First-principles data

We ran PBEsol on AlIn₃N₃Sb (Pmm2, orthorhombic) and found that its Debye temperature derived from elastic moduli is 302.3 K.